Calculations on Au in an interstitial position (Au_i) in AlGa3P4 (P-43m) (an ordered alloy) with r²SCAN yield a d_min(Au–P), q = +1 of 2.39 angstrom and a d_min(Au–P), q = -1 of 2.28 angstrom.